Simulation summary

[SevenNet-0 (machine-learned potential)] Al2Cd3SiO8 (Cm): E_f = -1.95 eV/atom
[LDA] AlBN2 (Cm): E_f = -1.29 eV/atom